formula & space group & system & method & remark & result \\
\hline
ordered Hf0.5Zr0.5O2 & Pc & W_Hf-Va_Hf associate, polar orthorhombic phase, Hf and Zr in alternate (001) planes, charge -3, spin 1/2, about C1 symmetry, nucleus: W with 7 O at 1.82 to 2.32 Å, part of the defect and with the most spin & HSE06 & - & Voronoi spin population of the atom 0.741 electrons; s-orbital spin population in the atom's PAW sphere 0.040 electrons; l = 1 component of the spin population in the atom's PAW sphere 0.003 electrons; d-projected spin magnetization within the atom's PAW sphere 0.723 electrons \\
diamond cubic silicon & - & Ga_Si-Ni_i associate, charge 0, spin 1/2, about Cs symmetry, nucleus: Si with 1 Ni at 2.31 Å and 4 Si at 2.35 to 2.46 Å, 2.31 Å from the atom with the most spin & r2SCAN on HSE06 geometries & - & Voronoi spin population of the atom 0.067 electrons \\
baddeleyite (zirconium dioxide) & - & Nb_Zr-Si_Zr associate, charge -1, spin 1, about C1 symmetry, nucleus: Nb with 7 O at 2.15 to 2.30 Å, part of the defect and with the most spin & r2SCAN on HSE06 geometries & - & Voronoi spin population of the atom 1.431 electrons \\
hexagonal lanthana & P-3m1 & Ge_La-Si_La associate, charge +1, spin 1/2, about C1 symmetry, nucleus: La with 7 O at 2.33 to 2.76 Å, 3.44 Å from the atom with the most spin, mean of 2 alike & r2SCAN on HSE06 geometries & this charge is never the stable one & Voronoi spin population of the atom 0.003 electrons \\
monoclinic hafnia & P2_1/c & Nb_Hf-Va_O associate, charge -1, spin 1, on the O site with 4 Hf at a mean 2.20 Å, about C1 symmetry, nucleus: O with 3 Hf at 2.14 to 2.17 Å and 1 Nb at 2.24 Å, 2.24 Å from the atom with the most spin & r2SCAN on HSE06 geometries & - & Voronoi spin population of the atom 0.066 electrons \\
ZrSiO4 & I41/amd & P on Si's site next to a vacancy of Zr, charge 0, spin 1/2, about C1 symmetry, nucleus: O with 1 Si at 1.63 Å and 2 Zr at 2.13 to 2.33 Å, 2.76 Å from the atom with the most spin & r2SCAN on HSE06 geometries & this charge is never the stable one & Voronoi spin population of the atom 0.040 electrons \\
diamond (carbon) & - & substitutional vanadium impurity, charge 0, spin 1/2, about D2d symmetry, nucleus: C with 4 C at 1.54 to 1.56 Å, 2.97 Å from the atom with the most spin, mean of 4 alike & r2SCAN on HSE06 geometries & - & Voronoi spin population of the atom -0.001 electrons \\
tetragonal rutile tin dioxide & - & Y_Sn, charge +1, spin 1, about C2v symmetry, nucleus: Sn with 6 O at 2.06 to 2.07 Å, 3.7 Å from the atom with the most spin, mean of 2 alike & HSE06 & - & Voronoi spin population of the atom 0.000 electrons \\